Computed values

CsYCuBr6 (P1); r2SCAN+U+rVV10; saturation magnetic polarisation Js 0.039 T
K2CrPN4 (I-4); DFT (r2SCAN); maximum ρλ over the transport axes 430 ×10⁻¹⁶ Ω m²; transport spin polarization Pt 100 %
Ba2InCrTe5 (Cmc21); r2SCAN+rVV10; electric field gradient Vzz at In -8.57 ×10²¹ V/m²; η of the EFG at In 0.95; modulus of the indium nuclear quadrupole coupling e²Qq/h 160 MHz; highest NQR transition frequency for In 24.6 MHz; electric field gradient Vzz at Cr -0.60 ×10²¹ V/m²; η of the EFG at Cr 0.72
Bi3As (Pmm2); r2SCAN+rVV10; As 4p orbital occupancy per atom 3.5; centroid of the occupied As 4p PDOS (EF = 0) -2.63 eV
CrFeCoGe (Imm2); DFT (r2SCAN); plasma energy 2.55 eV; rms band velocity at the Fermi level 2.75 ×10⁵ m/s; ρλ 22.2 ×10⁻¹⁶ Ω m²; minimum plasma energy ħω_p 2.01 eV; ωp,max 2.81 eV; best-axis ρλ 18.6 ×10⁻¹⁶ Ω m²
Hf4Mn3Ni (P2/m); DFT (r2SCAN); absolute value of the spin moment μS at the Ni site (SOC included) 0.51 μB
Co2NiCu (R-3m); DFT (r2SCAN); imaginary part of the interband dielectric function at 3 eV 14; imaginary part of the interband dielectric function at 5 eV 4.3
La8SnSb3Te4 (R-3m); r2SCAN+rVV10; imaginary part of the interband dielectric function at 3 eV 8.4; imaginary part of the interband dielectric function at 5 eV 8.8